We ran DFT-r2SCAN on the hexagonal LaAgPb(11-20) surface [P6<sub>3</sub>mc, #186] (film 4.9 angstroms in thickness) and found that its specific surface energy is 0.94 J/m^2.
When the hexagonal RbY<sub>2</sub>TlS<sub>4</sub>(11-20) surface [P-6m2, #187] (film 10.0 angstroms in thickness) is calculated with DFT-PBEsol, the specific surface energy is 0.67 J/m^2.